Calculated properties

When HfCo2In [Fm-3m] is calculated with DFT (PBEsol), the electronic density of states near the Fermi level (within about 0.2 eV) is 0.418 states/eV per atom, the avg. Fermi velocity v_F is 3.726 10⁵ m/s, the spin polarisation near the Fermi level is 63.98 % and the highest spin moment of any atom is 0.608 μ_B.
We ran hybrid DFT (HSE06) on LaRuRh2B [#123] and found that its electronic density of states near the Fermi level (within about 0.2 eV) is 0.500 states/eV per atom.
We ran HSE06+D3(BJ) on GeSnS2Te2 [P3m1] and found that its electronic density of states near the Fermi level (within about 0.2 eV) is 0.218 states/eV per atom.
When Zr2VMo [#225] is calculated with AM05 (remark: not the ground state), the electronic density of states near the Fermi level (within about 0.2 eV) is 1.359 states/eV per atom, the avg. Fermi velocity v_F is 3.724 10⁵ m/s, the spin polarisation near the Fermi level is -17.32 % and the highest spin moment of any atom is 1.833 μ_B.
When CoGeN2 [#194] is calculated with SCAN, the electronic density of states near the Fermi level (within about 0.2 eV) is 0.635 states/eV per atom.
We ran rev-vdW-DF2 on FeRhCoSi [F-43m] (+2% uniaxial strain along [001], other dimensions held) and found that its electronic density of states near the Fermi level (within about 0.2 eV) is 1.406 states/eV per atom, its avg. Fermi velocity v_F is 1.961 10⁵ m/s, its spin polarisation near the Fermi level is -69.87 %, its highest spin moment of any atom is 2.820 μ_B, its energy relative to the unstrained structure is 1.733 meV atom⁻¹ and its uniaxial stress (tension positive) is 2.764 GPa.
We ran LAK on NiCuIn4 [P4/mmm] (on the lattice of NiAgIn4) and found that its electronic density of states near the Fermi level (within about 0.2 eV) is 0.415 states/eV per atom.
When TaNiCo4 [#216] is calculated with DFT (r2SCAN), the electronic density of states near the Fermi level (within about 0.2 eV) is 1.178 states/eV per atom, the spin polarisation near the Fermi level is -59.50 % and the highest spin moment of any atom is 1.746 μ_B.